{"formula": "orthorhombic YSc5Ni6", "sg": "No. 65", "xc": "r²SCAN", "minimum Sc–Ni interatomic distance [angstrom]": 2.68, "minimum Y–Ni interatomic distance [angstrom]": 2.82}
{"formula": "monoclinic Sr2Pd6Ge", "sg": "No. 12", "xc": "r²SCAN", "minimum Pd–Ge interatomic distance [angstrom]": 2.48, "minimum Sr–Pd interatomic distance [angstrom]": 3.00}
{"formula": "orthorhombic Ba3Ga4Sn4", "sg": "No. 71", "xc": "r²SCAN", "dNN(Ga–Ga) [angstrom]": 2.43, "minimum Ga–Sn interatomic distance [angstrom]": 2.69, "minimum Ba–Sn interatomic distance [angstrom]": 3.60}
{"formula": "monoclinic Ac4SbBr5", "sg": "No. 12", "xc": "r2SCAN+rVV10", "minimum Ac–Br interatomic distance [angstrom]": 3.13, "minimum Ac–Sb interatomic distance [angstrom]": 3.18}
{"formula": "trigonal KNaPuF6", "sg": "No. 163", "xc": "r²SCAN", "minimum Pu–F interatomic distance [angstrom]": 2.16, "minimum Na–F interatomic distance [angstrom]": 2.30, "minimum K–F interatomic distance [angstrom]": 2.67}
{"formula": "tetragonal Cr5P3", "sg": "No. 140", "xc": "r²SCAN", "minimum Cr–P interatomic distance [angstrom]": 2.36}
{"formula": "monoclinic CsCu2F7", "sg": "No. 15", "xc": "r²SCAN", "minimum Cu–F interatomic distance [angstrom]": 1.73, "minimum Cs–F interatomic distance [angstrom]": 2.97}
{"formula": "triclinic BaAgCr2O8", "sg": "No. 2", "xc": "r²SCAN", "minimum Cr–O interatomic distance [angstrom]": 1.62, "minimum Ag–O interatomic distance [angstrom]": 2.14, "minimum Ba–O interatomic distance [angstrom]": 2.86}
{"formula": "orthorhombic Ni2Pt", "sg": "No. 63", "xc": "r²SCAN", "dNN(Ni–Ni) [angstrom]": 2.53, "minimum Ni–Pt interatomic distance [angstrom]": 2.54}
{"formula": "Ca5AgZn2", "sg": "I4/mcm", "xc": "r²SCAN", "dNN(Zn–Zn) [angstrom]": 2.55, "minimum Ca–Zn interatomic distance [angstrom]": 3.13, "minimum Ca–Ag interatomic distance [angstrom]": 3.30}
{"formula": "Na2LaTcN4", "sg": "Pmn21", "xc": "r²SCAN", "minimum Tc–N interatomic distance [angstrom]": 1.78, "minimum La–N interatomic distance [angstrom]": 2.30, "minimum Na–N interatomic distance [angstrom]": 2.30}
{"formula": "orthorhombic Mg2ScPN4", "sg": "No. 31", "xc": "r²SCAN", "minimum P–N interatomic distance [angstrom]": 1.65, "minimum Mg–N interatomic distance [angstrom]": 2.03, "minimum Sc–N interatomic distance [angstrom]": 2.04}
{"formula": "orthorhombic Sr2YBiCu2O7", "sg": "No. 46", "xc": "r²SCAN", "minimum Cu–O interatomic distance [angstrom]": 1.90, "minimum Bi–O interatomic distance [angstrom]": 2.17, "minimum Y–O interatomic distance [angstrom]": 2.39, "minimum Sr–O interatomic distance [angstrom]": 2.65}
{"formula": "monoclinic Fr2SiB4O9", "sg": "No. 5", "xc": "r²SCAN", "minimum B–O interatomic distance [angstrom]": 1.36, "minimum Si–O interatomic distance [angstrom]": 1.61, "minimum Fr–O interatomic distance [angstrom]": 3.11}
{"formula": "LiPb2PtO6", "sg": "P21/c", "xc": "r²SCAN", "minimum Pt–O interatomic distance [angstrom]": 1.99, "minimum Li–O interatomic distance [angstrom]": 2.07, "minimum Pb–O interatomic distance [angstrom]": 2.25}
{"formula": "monoclinic LiCa2Fe2N3", "sg": "No. 15", "xc": "r²SCAN", "minimum Fe–N interatomic distance [angstrom]": 1.85, "minimum Li–N interatomic distance [angstrom]": 1.97, "minimum Ca–N interatomic distance [angstrom]": 2.41}
{"formula": "monoclinic In2Sn", "sg": "No. 12", "xc": "r²SCAN", "dNN(Sn–Sn) [angstrom]": 2.97, "minimum In–Sn interatomic distance [angstrom]": 3.08}
{"formula": "tetragonal Sr2Pt4Ga3P", "sg": "No. 115", "xc": "r²SCAN", "minimum Pt–Ga interatomic distance [angstrom]": 2.48, "minimum Pt–P interatomic distance [angstrom]": 2.48, "minimum Sr–Ga interatomic distance [angstrom]": 3.28}
{"formula": "monoclinic Y2Cr3Si4", "sg": "No. 14", "xc": "r²SCAN", "dNN(Si–Si) [angstrom]": 2.51, "minimum Cr–Si interatomic distance [angstrom]": 2.54, "minimum Y–Si interatomic distance [angstrom]": 2.83}
{"formula": "monoclinic Y2Pd2Cu3", "sg": "No. 12", "xc": "r²SCAN", "dNN(Cu–Cu) [angstrom]": 2.51, "minimum Pd–Cu interatomic distance [angstrom]": 2.62, "minimum Y–Pd interatomic distance [angstrom]": 2.85}
{"formula": "tetragonal Li2MnPaSe4", "sg": "No. 119", "xc": "r²SCAN", "minimum Mn–Se interatomic distance [angstrom]": 2.67, "minimum Li–Se interatomic distance [angstrom]": 2.74, "minimum Pa–Se interatomic distance [angstrom]": 2.80}
{"formula": "monoclinic Li6FeV(CO3)2(PO4)2", "sg": "No. 6", "xc": "r2SCAN+U", "minimum C–O interatomic distance [angstrom]": 1.28, "minimum P–O interatomic distance [angstrom]": 1.52, "minimum Li–O interatomic distance [angstrom]": 1.87, "minimum Fe–O interatomic distance [angstrom]": 2.04, "minimum V–O interatomic distance [angstrom]": 2.05}
{"formula": "monoclinic Li2Ca3BiO6", "sg": "No. 12", "xc": "r²SCAN", "minimum Bi–O interatomic distance [angstrom]": 2.27, "minimum Li–O interatomic distance [angstrom]": 2.32, "minimum Ca–O interatomic distance [angstrom]": 2.33}
{"formula": "monoclinic CaSiAs2", "sg": "No. 15", "xc": "r²SCAN", "minimum Si–As interatomic distance [angstrom]": 2.33, "minimum Ca–As interatomic distance [angstrom]": 2.95}